First-principles data

Crystal & Case & Theory & Remark & Result \\
\hline
H interstitial in an amorphous In-Ti mixed oxide (In:Ti = 5:1 by moles of metal) & 155-atom supercell, sample 2 & DD-PBE0 + transition-state theory with r2SCAN prefactors & a learned potential made the glass; the activation energy is too high, to judge by measurements on In-Ga-Zn oxides & activation energy of the defect's diffusivity (charge +1, 100 to 400 °C) 1.50 eV; log10 of the diffusivity's Arrhenius prefactor in cm²/s (charge +1, 100 to 400 °C) -0.3 \\
interstitial H in amorphous In-Si oxide (In:Si = 5:1) & 155-atom sample no. 5 & HSE06 + transition-state theory with r2SCAN prefactors & a learned potential made the glass; the activation energy is too high, to judge by measurements on In-Ga-Zn oxides & activation energy of the defect's diffusivity (charge +1, 100 to 400 °C) 1.16 eV; log10 of the diffusivity's Arrhenius prefactor in cm²/s (charge +1, 100 to 400 °C) -1.3 \\
oxygen vacancy in amorphous In–Ga–O (In:Ga = 1:1) & 180-atom supercell, sample 2 & HISS + transition-state theory with r2SCAN prefactors & a learned potential made the glass; not checked against measurements; corrected for the glass's own relaxation & activation energy of the defect's diffusivity (charge +2, 100 to 400 °C) 1.62 eV; log10 of the diffusivity's Arrhenius prefactor in cm²/s (charge +2, 100 to 400 °C) 0.3 \\
interstitial H in amorphous In-W-Zn oxide (In:W:Zn = 3:1:2) & 155-atom sample no. 3 & HISS + transition-state theory with r2SCAN prefactors & a learned potential made the glass; the activation energy is too high, to judge by measurements on In-Ga-Zn oxides & activation energy of the defect's diffusivity (charge +1, 100 to 400 °C) 1.31 eV; log10 of the diffusivity's Arrhenius prefactor in cm²/s (charge +1, 100 to 400 °C) -1.1 \\
amorphous indium silicon zinc oxide (In:Si:Zn = 3:1:2 in atomic ratio) with interstitial hydrogen & 145-atom supercell, sample 1 & DD-PBE0 + transition-state theory with r2SCAN prefactors & a learned potential made the glass; the activation energy is too high, to judge by measurements on In-Ga-Zn oxides & activation energy of the defect's diffusivity (charge +1, 100 to 400 °C) 1.29 eV; log10 of the diffusivity's Arrhenius prefactor in cm²/s (charge +1, 100 to 400 °C) -1.3 \\
H interstitial in an amorphous Sn-Zn mixed oxide (Sn:Zn = 1:1 by moles of metal) & 155-atom supercell, sample 1 & HSE06 (relaxed in HSE06) + transition-state theory with r2SCAN prefactors & a learned potential made the glass; the activation energy is too high, to judge by measurements on In-Ga-Zn oxides & activation energy of the defect's diffusivity (charge +1, 100 to 400 °C) 1.41 eV; log10 of the diffusivity's Arrhenius prefactor in cm²/s (charge +1, 100 to 400 °C) -0.7 \\
oxygen vacancy in amorphous In–Zn–O (In:Zn = 1:2) & 156-atom supercell, sample 5 & DD-PBE0 + transition-state theory with r2SCAN prefactors & a learned potential made the glass; not checked against measurements; corrected for the glass's own relaxation & activation energy of the defect's diffusivity (charge +2, 100 to 400 °C) 1.48 eV; log10 of the diffusivity's Arrhenius prefactor in cm²/s (charge +2, 100 to 400 °C) 0.1 \\